Within r²SCAN+rVV10, NbW3S8 [Pmm2] is found to have a theoretical energy gap including spin-orbit interaction of 0.00 eV.
NiPtSn [P21/m] was studied in DFT-r2SCAN, where its theoretical energy gap including spin-orbit interaction equals 0.00 eV.